Task: estimate the r²SCAN+rVV10 result for Na3TaSeS3 (R3m).
Answer: formation energy -1.19 eV per atom

Task: estimate the DFT-HSE06 result for rhombohedral Cs₃NaIrO₆ (R-3c).
Answer: theoretical band gap 1.30 eV

Q: What does DFT-r2SCAN give for orthorhombic Ti₂VSbN (Cmcm)?
A: The theoretical band gap with spin-orbit coupling is 0.00 eV.

Q: What does DFT-r2SCAN give for Mg12CuIn3 (P4/mmm)?
A: The mean Bader charge (Mg) is 1.04 e, the mean Bader charge (Cu) is -2.72 e and the mean Bader charge (In) is -3.27 e.